DFT results

monoclinic Rb2AuCuSe2 (No. 12), +2% strain applied along the [001] axis | HISS | calculated energy gap: 2.7 eV
rhombohedral InGa3Ge4O14 (No. 166) | HSE06 hybrid DFT | volume: 10 Å^3/atom
orthorhombic CaScZn4 (No. 47), +1% biaxial strain parallel to (001) | GGA-PBEsol | volume: 19 Å^3/atom
tetragonal BiAlPAs (No. 115) | PET-MAD-S 1.6 (machine-learned potential) | lowest Γ-point phonon frequency excluding acoustic modes (imaginary reported as negative): -74.57 cm-1
rhombohedral FrNS3 (No. 160) | GGA-PBEsol | calculated energy gap: 0.0 eV
Zn2AlPN4 (I-4) | optB86b-vdW+U | electron effective mass m*: 0.55 m_0
monoclinic Rb2Cs2ThO4 (No. 12) | mBEEF (remark: doubtful) | hole eff. mass (directional harmonic avg.): 2.411 m_0
Cs2TlVSe4 (I-42m), -0.75% uniaxial strain along [110] | MACE-MPA-0+D3(BJ) (machine-learned potential) | E_strained − E_unstrained: 0.040 meV/atom | applied uniaxial stress (σ > 0 for tension): -0.043 GPa
monoclinic In2Ge2O7, shear strain of +1.2% between the [100] and [010] directions | HSE06 hybrid DFT (remark: without LO-TO splitting) | highest Γ-point phonon frequency: 1029 cm-1
monoclinic Ta5Ti3C4 (No. 8) | GGA-PBEsol | volume: 13 Å^3/atom
orthorhombic Ta2O5 (No. 59), -1% strain applied along the [001] axis | r2SCAN meta-GGA | lattice constant a: 3.841 Å | unit-cell parameter b: 13.04 Å | unit cell dimension c: 3.838 Å | ρ_calc: 7.638 g/cm^3 | average distance from each atom to its closest neighbor: 1.931 Å | min. O–1NN distance: 1.900 Å; vs lab value: unstrained Ta2O5 (rhombic): density 8.2 g/cm³
Al5P4As (I-4m2) | GFN1-xTB (tight binding) (remark: without LO-TO splitting) | highest Γ-point phonon frequency: 424 cm-1
W2Al3 (P4/m) | PET-MAD-S 1.6 (machine-learned potential) | ΔEf: 0.0 eV per atom
hexagonal PtZnAg2 (No. 187), in the PtAuAg2 lattice | DFT-LDA | electronic DOS in a window of about ±0.2 eV centered on the Fermi energy: 0.362 states/eV per atom
CaSiTeO6 (P-6c2) | MACE-MPA-0 (machine-learned potential) | elastic stiffness coefficient c44: 27.14 GPa | νH: 0.304 | vL (polycrystal): 6.513 km s⁻¹ | polycrystalline transverse sound velocity: 3.458 km s⁻¹ | elastic Debye temperature θD: 496.6 K
monoclinic TiVTa2C4 (No. 10) | r²SCAN+D3(BJ)+SOC | volume: 10 Å^3/atom